First-principles data

- HfSnS2Se2, isolated sheet, -1.5% uniaxial strain in its plane, at right angles to a shortest lattice vector: PBE theoretical band gap 0.00 eV